{"formula": "ZrCoAl5", "sg": "#123", "xc": "DFT-r2SCAN", "Fermi-level density of states [per eV per atom]": 0.29}
{"formula": "AgAu7Ga2Sn2", "sg": "#139", "xc": "DFT-r2SCAN", "Fermi-level density of states [per eV per atom]": 0.31}